Computed values

1. gallium(III) nitride, Be_Ga–Vac_N center, charge +1, spin 1/2, about C3v symmetry, nucleus: Ga with 4 N at 1.94 to 1.95 Å, 3.22 Å from the atom with the most spin: PBEsol on HSE06 geometries (remark: this charge is never the stable one; rough, as it's sensitive to the k-mesh; the isotropic part lacks core polarization) gallium-69 contact hyperfine constant 23.7 MHz, axial hyperfine coupling constant b of ⁶⁹Ga (with A∥ = a + 2b) 1.10 MHz